Calculated properties

## cubic perovskite BaMoO3 (Pm-3m), +3.6% biaxial strain in the (001) plane
hybrid DFT (HSE06) results
remark: without LO-TO splitting
highest zone-center phonon frequency: 610 cm⁻¹

## Hf2Ru (P4/mmm)
MS0 results
calculated band gap: 0.0 eV

## tetragonal InSc2Mg (P4/mmm)
DFT-LDA results
density of states within about 0.2 eV of the Fermi level: 0.913 states/eV per atom
mean Fermi velocity: 2.626 10⁵ m/s

## orthorhombic CdBeSeTe (Pmm2), +1.5% biaxial strain in (100), no Poisson relaxation
hybrid DFT (HSE06) results
remark: without LO-TO splitting
highest zone-center phonon frequency: 456 cm⁻¹

## trigonal GaSnAgF6 (P3), (0001) in-plane biaxial strain of -3%
DFT (r2SCAN) results
lattice constant a: 5.424 Å
lattice constant c: 4.689 Å
density: 5.703 g/cm³

## tetragonal VRb2F4 (I4/mmm), (001) in-plane biaxial strain of -0.5%
DFT (r2SCAN) results
highest zone-centre vibration of the computed cell: 519.5 cm⁻¹
largest spin moment on one atom: 2.404 μB
energy relative to the unstrained cell: 0.329 meV/atom
mean in-plane stress, positive in tension: -0.630 GPa

## tetragonal NbTa2Sb (P42/mmc)
PET-MAD-S 1.6 (machine-learned potential) results
shear modulus (Hill average): 84.93 GPa
Young's modulus (Hill average): 216.3 GPa
elastic constant C11: 330.6 GPa
elastic constant C12: 67.87 GPa
elastic constant C13: 80.41 GPa
elastic constant C33: 313.9 GPa

## rhombohedral PbB2GeO6 (R-3)
hybrid DFT (HSE06) results
calculated band gap: 5.5 eV

## L21 InPt2Sc
DFT (PBEsol) results
lowest optical phonon at the zone centre (negative if imaginary): 65.64 cm⁻¹

## Zr2STe2Se (Cm)
rVV10 results
remark: doubtful: it relaxed to a cell whose proportions differ from the given one's by over 8%
volume: 28 Å³ per atom

## Mg2YSi2 (I4/mmm)
PET-MAD-S 1.6 (machine-learned potential) results
volume: 20 Å³ per atom

## trigonal Al3InN2As2 (P3m1)
PET-MAD-S 1.6 (machine-learned potential) results
volume: 17 Å³ per atom

## rhombohedral sodium azide (NaN3) (R-3m)
PET-OMat-S (machine-learned potential) results
formation energy: -0.2 eV per atom
experiment: formation enthalpy = 21.25 kJ/mol (298 K)

## tetragonal ZnPt2Au (I-4m2), -3% biaxial strain in (001), no Poisson relaxation
MACE-MPA-0 (machine-learned potential) results
lowest optical phonon at the zone centre (negative if imaginary): 87.18 cm⁻¹

## monoclinic Ga4MgO7 (C2/c)
GFN1-xTB (tight binding) results
remark: without LO-TO splitting
highest zone-center phonon frequency: 645 cm⁻¹

## In2Br4ICl (Cm)
r2SCAN+D3(BJ) results
volume: 32 Å³ per atom

## In2B2O4SeS (Cm)
DFT-LDA results
remark: doubtful: it includes the strain energy of another functional's geometry
formation energy: -1.8 eV per atom

## trigonal AlGa3AsSb3 (P3m1), -1% [11-20] uniaxial strain
r2SCAN+SOC results
volume: 27 Å³ per atom

## triclinic scandium dioxide (ScO2) (P-1), +2% [001] uniaxial strain
hybrid DFT (HSE06) results
volume: 11 Å³ per atom

## rhombohedral Ga2Zn3O6 (R3m)
DFT (PBEsol) results
volume: 11 Å³ per atom

## orthorhombic B4P3N (Imm2)
rVV10 results
formation energy: -0.2 eV per atom

## orthorhombic HfZrN2 (Pmma)
WC results
density of states within about 0.2 eV of the Fermi level: 0.272 states/eV per atom

## TaVPt2Al2 (P-4m2)
vdW-DF3-opt2 results
shear modulus (Hill average): 69.65 GPa
Young's modulus (Hill average): 183.9 GPa
elastic constant C11: 274.8 GPa
elastic constant C12: 100.9 GPa
elastic constant C13: 135.2 GPa
elastic constant C33: 242.1 GPa

## monoclinic Mo3S5Se (Cm)
r2SCAN+rVV10 results
remark: without LO-TO splitting
highest zone-center phonon frequency: 455 cm⁻¹